Simulation summary

CCCCC* dissociation to CCCC* and C* over Si-terminated tetragonal WSi$_{2}$ (112) / r2SCAN+rVV10//rev-vdW-DF2 (remark: the same calculation in rev-vdW-DF2 missed its lab check; the surface itself rearranges; the saddle has no imaginary mode on a rigid slab) / forward barrier E$_{a}$,fwd, referenced to the adsorbed reactant 1.95 eV
gas-phase dissociative ionization e⁻ + AsH2(NEt2) → AsH(NEt2) + H⁺ + 2 e⁻ / ωB97M-V//ωB97X-D3(BJ) (remark: not checked against measurements) / thermochemical reaction threshold ΔE(0 K) 16.25 eV
gaseous WPhCl5, name: pentachloro(phenyl)tungsten / ωB97X-D3(BJ) / maximum bond angle θ(Cl-W-Cl) 175 degrees
CH$_{3}$N(C)CH$_{2}$CCH adsorbed on the Ni (111) facet / rev-vdW-DF2 (remark: this method missed its lab check) / ΔE$_{form}$ with CH$_{4}$, NH$_{3}$ and H$_{2}$ gases as the energy reference 4.77 eV
W-site Ag in free-standing 2H-WSe$_{2}$ single layer / hybrid DFT (HSE06) / charge state with the lowest formation energy at midgap E$_{F}$ 0.00 e / stable charge state, max. 1 e / lowest stable charge state -1 e
AlN(10$\bar{1}$0) with one NH$_{2}$ adsorbed at each top-layer Al site and one H at each top-layer N site, C atom (in C2H6Al; bonded to 3 H and Al; one of 2 alike) of the adsorbed product of the step N-H* + AlMe3 → N-AlMe2* + CH4, at a coverage of 1.08/nm² / HSE06 ΔSCF on r2SCAN+rVV10 geometries (remark: not checked against measurements; the product may have lower forms) / C 1s core-level shift with respect to C bound to 3 H and Al in gaseous TMA -1.70 eV
bond scission of adsorbed CH3CNHC that gives CH3CNC* and H* on ruthenium (10-15) / harmonic transition-state theory on optB88-vdW//rev-vdW-DF2 (remark: the same calculation in rev-vdW-DF2 missed its lab check on barriers) / base-10 logarithm of the forward reaction rate constant in s⁻¹ at 200 °C 1.1 / base-10 logarithm of the forward reaction rate constant in s⁻¹ at 300 °C 3.2 / base-10 logarithm of the forward reaction rate constant in s⁻¹ at 400 °C 4.6 / log10 of the reverse reaction rate per site in s⁻¹ at unit coverages and 300 °C 0.9
amorphous In-Ga-Zn oxide (In:Ga:Zn = 1:1:2), Zn atom (bonded to 4 O; 3.61 Å from the defect) at interstitial H (charge -1; as a hydroxyl; nearest metals Zn at 2.4 Å, Zn at 2.4 Å, Zn at 2.5 Å, Ga at 2.8 Å and In at 3.0 Å) / DFT (r2SCAN) (remark: such values missed their lab check; a learned potential made the glass; it may ionize in a larger cell; metals trap two of the electrons, and in HSE06 such forms are almost never as stable as charge +1) / QCC C_Q for Zn-67 13.3 MHz / quadrupolar asymmetry parameter η$_{Q}$ 0.72
α-aluminum oxide, substitutional carbon impurity at the aluminum site complexed with a substitutional carbon impurity at the aluminum site, charge -2, atom: O with 1 C at 1.42 Å and 3 Al at 1.92 to 2.20 Å, 1.4 Å from the defect / r2SCAN ΔSCF (remark: such values missed their lab check) / O 1s XPS chemical shift relative to the defect-free host 1.09 eV / initial-state component of the oxygen 1s XPS chemical shift, referenced to the defect-free host 1.28 eV / final-state contribution to the O 1s core-level shift relative to the perfect crystal -0.19 eV
tetragonal (P42/nmc) ZrO2, clamped to the polar phase's (011) plane at -2% biaxial strain, in its own lowest orientation / r2SCAN+rVV10 / ECN of Zr 6.8 / mean interatomic distance from Zr to its bonded neighbors 2.154 Å / ECN of O 3.4 / mean interatomic distance from O to its bonded neighbors 2.153 Å
gaseous WCl4Br, name: bromotetrachlorotungsten / ωB97M-V//ωB97X-D3(BJ) / energy change on structural relaxation of the cation after vertical ionization -0.15 eV / energy change of the anion on relaxation from the neutral geometry -0.33 eV
perovskite cell of 4 SrTiO$_{3}$ units with 3 of its strontium atoms replaced by barium, lowest arrangement found, (001) film at +2% biaxial strain, space group Pmm2, pseudocubic axes a ≤ b / r2SCAN+rVV10 (remark: not checked against measurements; for one orientation of the dopants; the cell is polar, so this may be a frozen ferroelectric's response; omits the quantum motion that keeps real SrTiO3 non-polar; includes local shifts around the defects) / P$_{ion}$ (formal charges) 28.0 μC cm⁻²
body-centred cubic tungsten (110) substrate with a thin melt-quenched Al$_{2}$O$_{3}$ coating, layer areal density 48 atoms/nm², average of 2 samples, 114 Å² in-plane cell / DFT (r2SCAN) (remark: a learned potential made the layer) / mean W-Al bond length between added atoms and substrate 2.88 Å / mean W-O bond length between added atoms and substrate 2.17 Å
clean (110) surface of NiAl, Si atom (bonded to 3 H, and to 2 Ni of the surface; one of 2 alike) of intact adsorbed Si2H6, at a coverage of 1.08/nm² / r2SCAN ΔSCF on r2SCAN+rVV10 geometries (remark: not checked against measurements; partly dissociated, with a bond stretched by over 18%) / Si 2p3/2 binding energy shift with respect to Si bound to 3 H and another Si in gaseous Si$_{2}$H$_{6}$ (adsorbate-free surface's work function added) -1.90 eV / Si 2p3/2 XPS shift, initial-state part (ref. Si bonded to 3 H and 1 Si in Si$_{2}$H$_{6}$ gas, Φ of adsorbate-free surface added) 1.11 eV / final-state contribution ΔE$_{final}$ to the Si 2p3/2 BE shift from Si bonded to 3 H and Si in gaseous Si$_{2}$H$_{6}$ (vacuum-referenced by adding the adsorbate-free surface's work function) -3.01 eV
diamond (carbon), substitutional sulfur, lowest-energy structure taken separately for each charge / DD-r2SCAN / min eig(P$_{ij}$), elastic dipole tensor, q = +1, E$_{F}$ − E$_{VBM}$ = 0 (positive for expansion) 18.3 eV / elastic dipole P$_{mid}$ (intermediate eigenvalue, positive for outward expansion of the crystal), charge +1, E$_{F}$ = VBM 26.1 eV / highest principal component of the elastic dipole tensor, P$_{max}$ (charge state +1, Fermi level at the valence band maximum, positive for expansion of the host) 26.1 eV
cuprite copper(I) oxide, interstitial ruthenium / DD-RSH-CAM (remark: this charge state isn't settled) / d$_{min}$(Ru–O), q = +3 1.97 Å